First-principles data

When an O vacancy near the interface of amorphous ZrO2 on amorphous SiO2 (5.7 Å into the amorphous ZrO2 from interface 2, at a site bonded to 3 Zr) is calculated with TASK (remark: one site in one model; a lower structure may be missing; the same calculation in HSE06 missed its lab check), the Et − Ev (+2/+1), a-ZrO₂ is 3.07 eV. We ran r2SCAN+rVV10//rev-vdW-DF2 on HCO on Ir(111) in the presence of preadsorbed EtCp (1.2 ligands/nm²) (slab cell with a surface area of 1.61 nm²) (remark: the same calculation in rev-vdW-DF2 missed its lab check on clean surfaces) and found that its formation energy relative to CH₄(g), H₂O(g) and H₂(g) is 1.27 eV. When a Mo atom (bonded to 1 C at 1.96 Å, 1 O at 2.22 Å and 6 Mo at 2.58 to 3.31 Å; bonded to the added C; in the electrode's outer plane) at interstitial C (0.3 Å outside the electrode's outer plane) in a stack of Mo(110)–amorphous SiO₂–Mo(110) junction with O added at an areal density of 1.8 nm⁻² is calculated with DFT (r2SCAN) (remark: one small model of the interface; the stack has a lower, rebuilt form), the Bader charge on Mo in the ground state is 0.55 e. When Co(0001) with adsorbed Al(CH₃)Cl₂ is calculated with r2SCAN+rVV10//rev-vdW-DF2 (remark: the same calculation in rev-vdW-DF2 missed its lab check; a bond is so stretched that an adsorbate may be little more than its pieces; some starts fell apart, so it may be short-lived), the adsorbate binding energy (negative = attractive) is -2.03 eV and the formation energy relative to Al(s), CH₄(g), HCl(g) and H₂(g) is -3.58 eV. We ran harmonic transition-state theory on optB88-vdW//rev-vdW-DF2 on Al(CH₃)₃* → Al(CH₃)₂* + CH₃* on the Al/Ni-terminated NiAl(110) surface with 1.2 iPr-dad nm⁻² preadsorbed (1.64 nm² cell, iPr-dad: 1,4-diisopropyl-1,4-diazabutadiene) (remark: the same calculation in rev-vdW-DF2 missed its lab check on clean surfaces' barriers) and found that its log₁₀ of the forward rate constant kf (s⁻¹) at 200 °C is 9.5, its log₁₀ of the forward rate constant kf (s⁻¹) at 300 °C is 10.0, its log₁₀ of the forward rate constant kf (s⁻¹) at 400 °C is 10.4, its 300 °C reverse rate constant per site at unit coverages, log10(k/s⁻¹) is 10.5 and its base-10 logarithm of the reaction probability per incident gas molecule at 300 °C, if not blocked by the layer is 0.0. When a pair made of a vacancy on the zinc sublattice and substitutional nitrogen on the oxygen site (V_Zn–N_O) in wurtzite ZnO [P6₃mc] (overall spin moment 1 μB when the defect charge is 0, 2 μB when it is -1, metastable arrangement when it is 0) is calculated with hybrid DFT (HSE06) (remark: one charge is never the lowest (negative U); may be a broken-symmetry spin state; such barriers missed their lab check, and real ones can be far lower), the hole capture barrier from Marcus theory (initial charge state -1) is 0.00 eV. When a regular Hf-O bond in the near-interface region of HfO₂ on the (0001) surface of GaN (1.4 Å into the amorphous HfO2 from interface 1, the Ga face, (0001), of GaN against HfO2, total charge 0, reaction: among the atoms of Hf-O + H2, a step that breaks H-H and forms O-H, Hf-H and Hf-H) is calculated with DFT (r2SCAN) (remark: one path at one site in one model; not checked against measurements), the initial-state energy on the reaction path, measured from the bare neutral site and isolated H₂ is 1.18 eV and the ΔEFS vs. neutral site + H₂(g) is 1.16 eV. We ran rev-vdW-DF2 on RhCl(CO)₂* on Al/Rh-terminated RhAl(110) precovered with 3.0 CH₃CH(CH₂)CH₃/nm² (slab cell with a surface area of 1.01 nm²) and found that its carbon–oxygen bond length in the adsorbate is 1.19 angstrom and its rhodium–chlorine bond length in the adsorbate is 2.58 angstrom. We ran DLPNO-CCSD(T)/CBS//B3LYP-D4 plus ωB97M-V/SMD solvation on HO₂⁻ oxidation of the Si-Si bond in SiH₃-SiH₃, a cluster model of silicon, in water (1 further explicit water, etchant at 1 mol/L, multistep oxidation) (remark: this method missed its lab check; in ωB97M-V/SMD it lies below a neighboring minimum, so is no barrier from that side; with so few waters the separated reactants lie too high, so the etchant seems too reactive) and found that its free energy of the Si–O bond-forming transition state TS1 relative to the isolated reactants at 25 °C is 29.8 kJ/mol. We ran PBEsol ΔSCF on r2SCAN+rVV10 geometries on a surface O atom (bonded to 2 In, and to Mo of the adsorbate; 0.3 Å above the adsorbate-free surface's top heavy atom) beside intact adsorbed MoF6 on clean (111) facet of bixbyite-structured In₂O₃ (adsorption density 0.56 nm⁻²) (remark: its lab check passed, but had no case like this; partly dissociated, with a bond stretched by over 18%; at best metastable, as a reacted form is lower; a bond of the surface opens) and found that its O 1s binding energy (referenced to the vacuum level of the adsorbate-free surface, calibrated to one measured line) is 536.24 eV and its O 1s binding energy shift relative to the substrate peak is 1.13 eV. When γ-InSe (R3m) with P on 6.25% of the Se sites (1.1×10²¹ cm⁻³) (bulk layered crystal, periodic array of neutral dopants, site beside 3 In (in its layer's lower half, along z), at the undoped r2SCAN+rVV10 lattice, site symmetry 3m, no spin-orbit coupling) is calculated with LAK on r2SCAN+rVV10 geometries (remark: the same calculation in HSE06 missed its lab check; another form is close in energy, and other methods may prefer it; the mass is rough, as the band is strongly mixed), the hole optical effective mass is 0.695 m0 and the unscreened plasma frequency is 1.45 eV. When wurtzite Al0.67Sc0.33N with Y on 16.7% of the cation sites ((0001) film at -2% biaxial strain, one quasi-random Al24Sc16Y8N48 cell, uniform polarization reversal through the layered hexagonal structure) is calculated with r2SCAN+rVV10 (remark: not checked against measurements), the barrier height for polarization switching is 276.5 meV per formula unit and the energy of the polarization-reversed state with respect to the starting state, for a fixed dopant arrangement is -0.9 meV per formula unit. We ran RPBE on a 3-atom Nb cluster on Ru(0001), with a quarter layer of O in hcp hollows (2×2) (lowest form found, including any reaction with the surface) (remark: the same calculation in r2SCAN+rVV10 missed its lab check; it reacts with the surface, and a lower structure may well be missing; a larger cell may hold a lower, longer shape) and found that its average adatom–adatom binding energy per atom of the cluster, isolated-adatom reference (positive = attractive) is 0.75 eV, its E_f/atom, referenced to the bulk metal is -1.63 eV and its cluster binding energy per atom with respect to atoms in vacuum (> 0 if bound) is 8.02 eV. When polar orthorhombic HfO₂ (space group Pca2_1) with 3.12% of the cations replaced by Mg and 6.25% by Ta (relaxed lattice parameters and positions (zero stress), one Hf₂₉Ta₂MgO₆₄ SQS, no configurational averaging) is calculated with DFT (r2SCAN) (remark: not checked against measurements), the mean high-frequency relative permittivity is 4.73. When a pair made of substitutional fluorine on the oxygen site and substitutional fluorine on the oxygen site (F_O–F_O) in ordered Hf₀.₅Zr₀.₅O₂ [Pc] (polar orthorhombic phase, Hf and Zr in alternate (001) planes, charge -1, spin 1/2, on the O site with 1 Hf and 2 Zr at a mean 2.11 Å and the O site with 1 Hf and 2 Zr at a mean 2.11 Å, about C1 symmetry, nucleus: Zr with 6 O at 2.09 to 2.55 Å and 1 F at 2.14 Å, 3.31 Å from the atom with the most spin) is calculated with DD-PBE0 on HSE06 geometries (remark: not checked against measurements; this charge is never the stable one), the quadrupolar coupling constant of ⁹¹Zr is 35.3 MHz. When N interstitial near the SiO₂/Si₃N₄ interface (on the a-SiO₂ side, 1.2 Å from interface 1, bonds: 1 N at charge +3, 3 Si at charge -3) is calculated with DFT (r2SCAN) (remark: one site in one model; shallow levels aren't counted; includes a wider rearrangement of the stack; the defect moves or rebonds away from this site; its depth differs with its charge), the equilibrium charge state for EF = E_VBM of a-Si₃N₄ is 1 e and the defect charge state with the Fermi level at the conduction band edge of amorphous Si₃N₄ is -3 e. When a Ga atom (bonded to 5 O; 3.54 Å from the defect) at interstitial H (charge -1; as a hydroxyl; nearest metals Ga at 2.4 Å, Ga at 2.7 Å, In at 2.7 Å, Ga at 2.8 Å and In at 3.2 Å) in amorphous indium-gallium oxide (1:5 In:Ga) is calculated with HSE06 on r2SCAN geometries (remark: such values missed their lab check; a learned potential made the glass; it may ionize in a larger cell; metals trap two of the electrons, and in HSE06 such forms are almost never as stable as charge +1), the C_Q(⁷¹Ga) is 8.4 MHz. When B on Al's site next to Li on Al's site in wurtzite AlN [P63mc] (charge -1, spin 1/2, about C1 symmetry, nucleus: Li with 3 N at 1.94 to 1.97 Å, part of the defect, 2.47 Å from the atom with the most spin) is calculated with DD-PBE0 on HSE06 geometries, the contact hyperfine coupling to the lithium-7 nucleus is -5.04 MHz, the ⁷Li dipolar hyperfine coupling T (A∥ = a_iso + 2T) is 2.45 MHz, the e²qQ/h for ⁷Li is -0.38 MHz and the atomic spin population (Voronoi partitioning) is 0.021 electrons. We ran PBEsol on HSE06 geometries on substitutional manganese on the gallium site (Mn_Ga) in β-Ga₂O₃ [C2/m] (charge -1, spin 5/2, on the Ga site with 6 O at a mean 2.00 Å, about Cs symmetry, nucleus: Ga with 4 O at 1.80 to 1.87 Å, 3.37 Å from the atom with the most spin, mean of 2 alike) (remark: the isotropic part lacks core polarization) and found that its isotropic hf interaction constant a of ⁶⁹Ga is 17.1 MHz and its axial hyperfine coupling constant b of ⁶⁹Ga (with A∥ = a + 2b) is 0.48 MHz. When vacancy-mediated tantalum diffusion in RhSi [Pnma] (Rh sublattice, paired with V_Rh, lattice parameters b < a < c, rich limits at the elemental references or the onset of spontaneous vacancy formation, other compounds not considered) is calculated with optB86b-vdW on r2SCAN geometries (remark: the same calculation in r2SCAN missed its lab check; may not be converged with the cell's size; an upper bound; diffusion in real samples may be far faster), the Ea for diffusion, equilibrium cv, Rh-rich is 5.17 eV and the Ea for diffusion, equilibrium cv, Si-rich is 3.61 eV. When the reaction Ru(cyclo[CCHCHCHCHCH])(chd)* → Ru(chd)* + cyclo[CCHCHCHCHCH]* on Al/Ru-terminated RuAl(110) (chd: 1,3-cyclohexadiene) is calculated with RPBE//rev-vdW-DF2 (remark: an adsorbate's ring lies on the surface, and has nearly left its metal), the activation energy (Ea) relative to the adsorbed reactant state is 1.21 eV. We ran DFT (r2SCAN) on a pair made of a hydrogen interstitial defect and substitutional indium on the zinc site (Hᵢ–In_Zn) in cubic ZnSe (charge 0, C3v symmetry, local vibrational mode: the 2nd highest of 2, a bend or wag of H across its bond to In, 2-fold degenerate) and found that its H→D isotope shift of the defect's harmonic vibrational frequency is -196.9 cm^-1 and its harmonic H/D frequency ratio with the defect's H replaced by D is 1.400. When the reaction O-H* + SiMe2Cl2 → O-SiMe2Cl* + HCl (first ligand exchange) on α-cristobalite SiO₂(101) with a single-silanol density of 4.9 nm⁻² (A_cell = 1.63 nm²) is calculated with r2SCAN+rVV10, the zero-point correction to the barrier height measured from the adsorbed reactants is 0.00 eV, the zero-point energy correction to the transition-state energy relative to the separated reactants is 0.03 eV, the ΔZPE of adsorption prior to reaction is 0.03 eV and the zero-point vibrational energy (ZPVE) correction to the energy of reaction, from separated reactants to separated products is -0.10 eV. We ran binary-encounter-Bethe (BEB) theory on G0W0 levels//ωB97X-D3(BJ) on gaseous Ga(O)Me (name: methyloxogallium) (remark: not checked against measurements) and found that its kiz (Maxwellian, Te = 2 eV) is 2.5e-16 m³/s, its kiz (Maxwellian, Te = 3 eV) is 1.9e-15 m³/s, its kiz (Maxwellian, Te = 5 eV) is 1.1e-14 m³/s and its kiz (Maxwellian, Te = 10 eV) is 5.6e-14 m³/s. When the reaction Ni(CH2CHCH2)Cp(g) + 21/2 O2(g) → Ni(s) + 8 CO2(g) + 5 H2O(g) is calculated with rev-vdW-DF2 (remark: this method missed its lab check, putting depositions too far uphill), the ΔE_rxn (electronic) is -44.87 eV, the ΔrG at 200 °C, pi = 1 bar for every gas is -45.23 eV, the ΔrG at 300 °C, pi = 1 bar for every gas is -45.38 eV and the ΔrG at 400 °C, pi = 1 bar for every gas is -45.53 eV. When the reaction Si-O + HCl → Si-Cl + H-O of one molecule with one Si-O bond in amorphous phase of Si₄O₅N₂ (one 1.61 Å bond taken as typical, glass before the molecule comes: attacked Si with 2 O and 2 N neighbours, leaving O with 2 Si at an angle of 167° to the bond) is calculated with r2SCAN+rVV10 (remark: a learned potential made the glass), the atoms-in-molecules (AIM) charge on the Si undergoing attack is 3.19 e and the Bader charge on the leaving O atom is -1.66 e. When Ni₂Al₃ [P-3m1] (D5₁₃, tension along [0001] with the transverse and shear stresses relaxed to zero) is calculated with DFT (r2SCAN), the volumetric strain at a tensile strain of 1% is 0.6 %, the volumetric strain at a tensile strain of 2.5% is 1.5 %, the volumetric strain at a tensile strain of 5% is 3.0 %, the volumetric strain at a tensile strain of 7.5% is 4.4 %, the volumetric strain at a tensile strain of 10% is 5.8 % and the volumetric strain at a tensile strain of 12.5% is 7.2 %. We ran r2SCAN+rVV10 with HSE06 band edges + a hydrogenic model with r2SCAN's band mass on an aluminum interstitial defect (Alᵢ) in As₂Se₃ [C2/m] (best-case growth conditions for incorporation, μ_Al = -2.17 eV with the elemental standard state as zero) (remark: a lower state may be missing; not checked against measurements) and found that its formation energy in the 0 charge state with the Fermi level at the valence band maximum is 1.73 eV. We ran r2SCAN+rVV10 on CoCp(CO)2 adsorbed on fluorinated monoclinic ZrO2(-111), with 18.0 F per nm² (molecular adsorption, coverage 0.75 nm⁻²) (remark: the surface is metastable, as it has a lower form; a bond of the surface opens) and found that its Bader charge on the adsorbate (net, positive for electron loss) is 0.09 e and its shift in the local vacuum level above the surface upon adsorption is -0.89 eV. We ran LAK on substitutional Y on the Hf site in an a-HfO₂/a-SiO₂ stack between TiN(001) electrodes with an excess of 1.7 O per nm² (2.6 Å from the electrode surface plane at interface 1 (a-HfO₂), coordinated by 1 N + 6 O, 8.6×10¹³ cm⁻²) (remark: one site in one model; includes a wider rearrangement of the stack; only its sign was checked against measurements) and found that its Δφbn (positive if EWF rises) is -0.07 eV. We ran PBEsol on HSE06 geometries on a pair made of substitutional germanium on the gallium site and substitutional iron on the gallium site (Ge_Ga–Fe_Ga) in wurtzite GaN [P6₃mc] (charge 0, spin 2, about C1 symmetry, nucleus: Ga with 4 N at 1.90 to 2.00 Å, 3.17 Å from the atom with the most spin) and found that its atomic spin population (Voronoi partitioning) is 0.012 electrons. We ran r2SCAN+rVV10//rev-vdW-DF2 on the NiSi(010) surface step CH₂CHNH₂(ad) → CHCHNH₂(ad) + H(ad) (Ni/Si-terminated, cell edges b < a < c) (remark: not checked against measurements) and found that its energy of reaction with all species adsorbed separately is 0.52 eV.